{"formula": "ordered In0.5Ga0.5Se", "sg": "P-3m1", "case": "two-dimensional (2D) nanosheet, 2 layers", "xc": "r2SCAN+D3(BJ)", "avg. NN distance r_NN [Å]": 2.555, "thickness between the outermost atoms [Å]": 13.34, "average layer-to-layer distance [Å]": 8.384}